{"formula": "W3ZrS4Se4", "sg": "#156", "xc": "DFT-LDA", "density of states within about 0.4 eV of the Fermi energy [states/eV per atom]": 0.205}
{"formula": "Co3PtPd8Ni4", "sg": "#160", "case": "at 16 GPa", "xc": "GGA-PBE", "density of states within about 0.4 eV of the Fermi energy [states/eV per atom]": 1.251, "spin polarisation of the electronic states near the Fermi level [%]": -51.73, "highest spin moment of any atom [μB]": 1.902}
{"formula": "Co2AgPd", "sg": "P2/m", "case": "spins alternating (001) planes", "xc": "GGA-PBEsol", "density of states within about 0.4 eV of the Fermi energy [states/eV per atom]": 1.725, "highest spin moment of any atom [μB]": 1.606, "energy relative to the ferromagnetically initialized state [meV per Co atom]": 215.7}
{"formula": "Lu2Ni12P7", "sg": "#174", "case": "+1.5% biaxial strain in the (0001) plane", "xc": "optB88-vdW", "density of states within about 0.4 eV of the Fermi energy [states/eV per atom]": 0.530}